With HSE06, we obtain for CdPtO3 (space group Cmcm) a net magnetization of 0.00 μB/atom. With r²SCAN+rVV10, we obtain for HfGeSi (space group Cmcm) a signed spin polarisation of the current (majority +, minority −) of 0.00 %, a vF (rms) of 7.06 10⁵ m/s, a smallest principal value of the plasma frequency tensor of 2.52 eV, a resistivity × mean free path (ρλ) of 22.4 10⁻¹⁶ Ω m², a ρλ along the best axis of 16.9 10⁻¹⁶ Ω m² and a ρλ figure of merit along the least favorable axis of 43.5 10⁻¹⁶ Ω m². Calculations on K2Sn2Se3 (potassium tin selenide) (space group I213) with r2SCAN yield a net magnetization of 0.00 μB/atom. In the lab, BeTe (F-43m) shows a cohesive energy of 3.43 eV per atom (heats of formation). In the lab, BeTe (zincblende, F-43m) shows a density of 5.09 g/cm³ (calculated density). Calculations on beryllium telluride (space group P63mc) with r2SCAN yield a ρ_calc of 5.01 g/cm3, an energy above the lowest-energy combination of other phases of -463 meV atom⁻¹ and a cohesive energy of the solid of 3.50 eV per atom. With HSE06, we obtain for Rb2BiSbF8 (space group P21) a theoretical Eg^dir of 5.84 eV. With r2SCAN, we obtain for Mn6TeO12 (space group R-3) (temperature: 300) a four-phonon scattering fraction for heat-carrying modes at room temperature from the Boltzmann transport equation with r2SCAN of 13.8 % and a phonon MFP at 50% of cumulative κL at room temperature from the Boltzmann transport equation with r2SCAN of 57.7 nm. With r²SCANh, we obtain for CuBeO2 (copper beryllium oxide) (space group P42/mmc) a volume per atom of 8.6 Å3/atom. With r2SCAN, we obtain for Hf3Ti2B8Sb (space group P-6m2) a modulus of rigidity of 170 GPa and a Young's modulus of 404 GPa. Calculations on MgBeSiO4 (space group Pnma) with r2SCAN yield a volume per atom of 9.7 Å3/atom. With r2SCAN, we obtain for Ti3Cu5ZnIn (space group R3m) a ρ_calc of 7.55 g/cm3, an energy above the lowest-energy combination of other phases of 52 meV atom⁻¹, a cohesive energy of the solid of 3.88 eV per atom and a density of states at the Fermi level of 0.41 per eV per atom. With r²SCAN+rVV10, we obtain for MgIn3SnP5 (magnesium indium tin phosphide) (space group C2221) an enthalpy of formation of -0.37 eV per atom. Calculations on Se11S (space group P2) with r²SCAN+rVV10 yield a bulk modulus K of 21 GPa.